DFT results

formula; case; functional; remark; A_iso(27Al) of the atom with the highest spin population, q = +1 [MHz]
oxygen vacancy (V_O) close to the interface between amorphous Al2O3 and amorphous InGaZnO4; interface 2, depth 2.0 Å into a-Al2O3, 2 aluminum neighbors; HSE06 hybrid DFT; "one site in one model; this method missed its lab check"; 509.5